{"compound": "short-circuited Ru(0001)/Hf0.5Zr0.5O2(111)/Ru(0001) capacitor with a polar Pca2_1 film", "system": "6 cation planes thick, ordered alloy, hcp Ru strained to fit the film, abrupt single-domain model, polarization counted from cubic fluorite, with Zr in place of all the outermost cations at its top interface, polarized away from the top interface, at the interface that the polarization points toward", "method": "r²SCAN+rVV10", "remark": "not checked against measurements", "density of atomic contacts across the interface between film-side O and electrode-side Ru [per nm²]": 6.6, "length of the shortest contact between oxygen in the film and ruthenium in the electrode [Å]": 2.04, "mean contact distance d(O_film–Ru_electrode) [Å]": 2.09, "density of atomic contacts across the interface between film-side Zr and electrode-side Ru [per nm²]": 17.7, "length of the shortest contact between zirconium in the film and ruthenium in the electrode [Å]": 2.95, "mean contact distance d(Zr_film–Ru_electrode) [Å]": 3.40}